First-principles data

Ag6Au2V in C2/m | MACE-MPA-0 (machine-learned potential) (remark: not the ground state) | ΔHf 0.07 eV per atom
HgMg3Se4 in Pmm2 | PBEsol | crystallographic density Dx 4.562 g/cc | mean nearest-neighbor separation 2.580 Å | lattice parameter a 4.254 Å | unit-cell edge length b 8.460 Å | c-axis length 5.961 Å | mean Mg-site bond distance (CN = 4) 2.571 Å
Be2SnGePAs3 in P1 | PBEsol | electron effective mass m* 0.31 m_0
MoCrAs2 in Pmc21, under 12 GPa pressure | r2SCAN | density of states within about 0.2 eV of the Fermi energy 0.648 states/eV per atom
BiScZn in P4/nmm | SCAN | density of states within about 0.2 eV of the Fermi energy 0.493 states/eV per atom
TlSrO6I in P312, -3% [1-100] uniaxial strain, lateral dimensions fixed | HSE06 | calculated minimum direct band gap 3.623 eV | energy relative to the unstrained structure 8.637 meV atom⁻¹ | σ (uniaxial, tension positive) -5.764 GPa
Hf2SSe3 in Pm | LDA (remark: doubtful: it includes the strain energy of another functional's geometry) | ΔHf -1.41 eV per atom
Si3Ru2C2N3 in R3m, under 16 GPa pressure | r2SCAN | volume per atom 8.5 Å3/atom
CdFe2Ti in P4/mmm | PBEsol (remark: doubtful) | aggregate compressional wave velocity VP 5.173 km s⁻¹ | transverse acoustic velocity vT in polycrystalline form 2.823 km s⁻¹ | θD^el 390.2 K
GaAlIn2Se4 in P1 | r2SCAN | electron effective mass m* 0.19 m_0
Bi2Sb2S3Te3 in P2/m | r2SCAN+D3(BJ) | volume per atom 29.8 Å3/atom
CS14 in R-3m, under 2 GPa pressure | HSE06+D3 | calculated band-gap energy 3.46 eV
α-MnMoO4-type VCrO4, under 4.5 GPa pressure | PBE0 | maximum local spin moment 2.808 μB [lab value: VCrO4 (Cmcm) at ambient pressure: ordered moment = 2.1 μB (for Cr, 4.2 K)]
Ta2TiO6 in C2/m, C2/m order with 33% unlike pairs | PBEsol (remark: doubtful) | ΔHf -2.87 eV per atom
RhTa3 in Cmcm | PBEsol | ΔHf -0.21 eV per atom
Ni2Co4Ir in R3m | r2SCAN | volume per atom 11.5 Å3/atom